At the HSE06 hybrid DFT level, a substitutional Hg atom in germanium (Ge) (at the measured lattice, charge 0, spin 1, about C3v symmetry, nucleus: Ge with 4 Ge at 2.42 to 2.45 Å, 4.1 Å from the atom with the most spin, mean of 3 alike) (remark: the ground state is unsure; probably depends on the cell's size; sensitive to the k-mesh; the isotropic part lacks core polarization) shows a ⁷³Ge isotropic HF parameter a of 1.35 MHz and an anisotropic ⁷³Ge hyperfine coupling constant b (A∥ = a + 2b) of -0.26 MHz.